Computed values

Within DFT-HSE06, monoclinic FeAlO(PO₄) in P2₁/c, No. 14 is found to have a calculated minimum direct band gap of 3.96 eV.
Within DFT-r2SCAN, monoclinic K₃Pu₂TiS₆ in C2/m, No. 12 is found to have a V/N of 25.3 Å3/atom.
monoclinic Pb₂MgBr₆ in C2/m, No. 12 was studied in DFT-HSE06, where its calculated VBM–CBM gap equals 3.79 eV.
Within DFT-r2SCAN, tetragonal SrRhIrGa₂ in I-4m2, No. 119 is found to have a calculated VBM–CBM gap of 0.00 eV.